DFT results

Formula  Space group  System  Functional  Result  measured
WNb  Pm-3m  at 16 GPa  DFT (PBE)  density of states within about 0.2 eV of the Fermi level 0.529 states/eV per atom; mean Fermi velocity 8.939 10⁵ m/s  -
bismuth(III) telluride  R-3m  (0001) in-plane biaxial strain of +1%  PBE+D3(BJ)  theoretical band gap 0.19 eV  unstrained Bi2Te3 (tetradymite-type, R-3m): band gap 0.13 eV (300 K)